formula  space group  method  remark  highest phonon wavenumber at q = 0 (without LO–TO splitting) [cm^-1]
FeNiPt2  Imm2  EAM (force field)  doubtful: it relaxed to a cell whose proportions differ from the given one's by over 8%; without LO-TO splitting  290
BaO6Sb4  P4/mmm  SevenNet-l3i5 (machine-learned potential)  without LO-TO splitting  510
BeMgO2  I-42d  PET-OMat-S (machine-learned potential)  without LO-TO splitting  698
CaFeGe2  Cmcm  PET-OMat-S (machine-learned potential)  doubtful: it relaxed to a cell whose proportions differ from the given one's by over 8%; without LO-TO splitting  282